Task: estimate the HSE06+SOC result for electrons in Cu3N in Pm-3m.
Answer: Seebeck coefficient S at T = 300 K and doping concentration 1e+18 cm⁻³ -450 μV K⁻¹, Seebeck coefficient S at T = 300 K and doping concentration 1e+19 cm⁻³ -256 μV K⁻¹, Seebeck coefficient S at T = 300 K and doping concentration 1e+20 cm⁻³ -94 μV K⁻¹ and Seebeck coefficient S at T = 300 K and doping concentration 1e+21 cm⁻³ -22 μV K⁻¹

Q: What does HSE06+SOC give for holes in Cd2BeO3 in Cmc21?
A: The Seebeck coefficient S at T = 300 K and doping concentration 1e+18 cm⁻³ is 670 μV K⁻¹, the Seebeck coefficient S at T = 300 K and doping concentration 1e+19 cm⁻³ is 473 μV K⁻¹, the Seebeck coefficient S at T = 300 K and doping concentration 1e+20 cm⁻³ is 280 μV K⁻¹ and the Seebeck coefficient S at T = 300 K and doping concentration 1e+21 cm⁻³ is 114 μV K⁻¹.

Q: What does r²SCAN+SOC give for p-type carriers in monoclinic zirconium molybdate in C2/c, #15?
A: The Seebeck coefficient S at T = 300 K and doping concentration 1e+18 cm⁻³ is 722 μV K⁻¹, the Seebeck coefficient S at T = 300 K and doping concentration 1e+19 cm⁻³ is 524 μV K⁻¹, the Seebeck coefficient S at T = 300 K and doping concentration 1e+20 cm⁻³ is 328 μV K⁻¹ and the Seebeck coefficient S at T = 300 K and doping concentration 1e+21 cm⁻³ is 147 μV K⁻¹.

Q: What does HSE06+SOC give for p-type carriers in tetragonal Cs2HgF4 in I4/mmm, #139?
A: The Seebeck coefficient S at T = 300 K and doping concentration 1e+18 cm⁻³ is 573 μV K⁻¹, the Seebeck coefficient S at T = 300 K and doping concentration 1e+19 cm⁻³ is 376 μV K⁻¹, the Seebeck coefficient S at T = 300 K and doping concentration 1e+20 cm⁻³ is 190 μV K⁻¹ and the Seebeck coefficient S at T = 300 K and doping concentration 1e+21 cm⁻³ is 123 μV K⁻¹.

Task: estimate the HSE06+SOC result for p-type carriers in monoclinic zinc diarsenide.
Answer: Seebeck coefficient S at T = 300 K and doping concentration 1e+18 cm⁻³ 469 μV K⁻¹, Seebeck coefficient S at T = 300 K and doping concentration 1e+19 cm⁻³ 274 μV K⁻¹, Seebeck coefficient S at T = 300 K and doping concentration 1e+20 cm⁻³ 101 μV K⁻¹ and Seebeck coefficient S at T = 300 K and doping concentration 1e+21 cm⁻³ 24 μV K⁻¹

Task: estimate the r²SCAN+SOC result for p-type carriers in rhombohedral CdAl4As4S in R3m, #160.
Answer: Seebeck coefficient S at T = 300 K and doping concentration 1e+18 cm⁻³ 424 μV K⁻¹, Seebeck coefficient S at T = 300 K and doping concentration 1e+19 cm⁻³ 232 μV K⁻¹, Seebeck coefficient S at T = 300 K and doping concentration 1e+20 cm⁻³ 92 μV K⁻¹ and Seebeck coefficient S at T = 300 K and doping concentration 1e+21 cm⁻³ 40 μV K⁻¹

Q: What does r²SCAN+SOC give for p-type carriers in tetragonal ordered BaZr0.5Ti0.5N2 in P4mm, #99 (remark: The undoped crystal's own electrons and holes change the coefficient by 10 μV/K or more up to 10¹⁸ per cm³ at 900 K, and the second set's often at heavier doping and lower temperature too. Those values hang on the gap, and on giving electrons and holes the same relaxation time. r2SCAN usually makes a gap too narrow. HSE06 gives these bands a gap of 1.86 eV)?
A: The Seebeck coefficient S at T = 300 K and doping concentration 1e+18 cm⁻³ is 545 μV K⁻¹, the Seebeck coefficient S at T = 300 K and doping concentration 1e+19 cm⁻³ is 349 μV K⁻¹, the Seebeck coefficient S at T = 300 K and doping concentration 1e+20 cm⁻³ is 174 μV K⁻¹ and the Seebeck coefficient S at T = 300 K and doping concentration 1e+21 cm⁻³ is 87 μV K⁻¹.

Task: estimate the HSE06+SOC result for p-type carriers in triclinic GeAs2O7 in P-1, #2 (remark: The holes are so heavy that they may hop rather than move in bands, which the calculation assumes).
Answer: Seebeck coefficient S at T = 300 K and doping concentration 1e+18 cm⁻³ 707 μV K⁻¹, Seebeck coefficient S at T = 300 K and doping concentration 1e+19 cm⁻³ 509 μV K⁻¹, Seebeck coefficient S at T = 300 K and doping concentration 1e+20 cm⁻³ 311 μV K⁻¹ and Seebeck coefficient S at T = 300 K and doping concentration 1e+21 cm⁻³ 126 μV K⁻¹

Task: estimate the r²SCAN+SOC result for holes in BaH2TeO2F4 in Pmn21 (remark: The holes are so heavy that they may hop rather than move in bands, which the calculation assumes).
Answer: Seebeck coefficient S at T = 300 K and doping concentration 1e+18 cm⁻³ 837 μV K⁻¹, Seebeck coefficient S at T = 300 K and doping concentration 1e+19 cm⁻³ 638 μV K⁻¹, Seebeck coefficient S at T = 300 K and doping concentration 1e+20 cm⁻³ 440 μV K⁻¹ and Seebeck coefficient S at T = 300 K and doping concentration 1e+21 cm⁻³ 242 μV K⁻¹

Q: What does r²SCAN+SOC give for electron carriers in hexagonal HoAgSn in P6_3mc, #186 (remark: The undoped crystal's own electrons and holes change the coefficient by 10 μV/K or more up to 10²¹ per cm³ at 300 K, up to 10²¹ at 600 K and up to 10²¹ at 900 K, and the second set's often at heavier doping and lower temperature too. Those values hang on the overlap, and on giving electrons and holes the same relaxation time. r2SCAN can close a real gap. In the DFT code and without spin-orbit coupling, HSE06 gives these bands no gap)?
A: The Seebeck coefficient S at T = 300 K and doping concentration 1e+18 cm⁻³ is -14 μV K⁻¹, the Seebeck coefficient S at T = 300 K and doping concentration 1e+19 cm⁻³ is -14 μV K⁻¹, the Seebeck coefficient S at T = 300 K and doping concentration 1e+20 cm⁻³ is -14 μV K⁻¹ and the Seebeck coefficient S at T = 300 K and doping concentration 1e+21 cm⁻³ is -13 μV K⁻¹.

Task: estimate the r²SCAN+SOC result for electrons in Cd(CH4N2S)2(SCN)2·2H2O in P-1.
Answer: Seebeck coefficient S at T = 300 K and doping concentration 1e+18 cm⁻³ -665 μV K⁻¹, Seebeck coefficient S at T = 300 K and doping concentration 1e+19 cm⁻³ -466 μV K⁻¹, Seebeck coefficient S at T = 300 K and doping concentration 1e+20 cm⁻³ -270 μV K⁻¹ and Seebeck coefficient S at T = 300 K and doping concentration 1e+21 cm⁻³ -87 μV K⁻¹

Task: estimate the HSE06+SOC result for electron carriers in rhombohedral CdGa4P4S in R3m, #160.
Answer: Seebeck coefficient S at T = 300 K and doping concentration 1e+18 cm⁻³ -555 μV K⁻¹, Seebeck coefficient S at T = 300 K and doping concentration 1e+19 cm⁻³ -358 μV K⁻¹, Seebeck coefficient S at T = 300 K and doping concentration 1e+20 cm⁻³ -174 μV K⁻¹ and Seebeck coefficient S at T = 300 K and doping concentration 1e+21 cm⁻³ -41 μV K⁻¹